Simulation summary

| formula | space group | system | theory | ionization potential [eV] |
|---|---|---|---|---|
| InGaSb2 | Pmc21 | (110) surface | r2SCAN+rVV10 | 4.73 |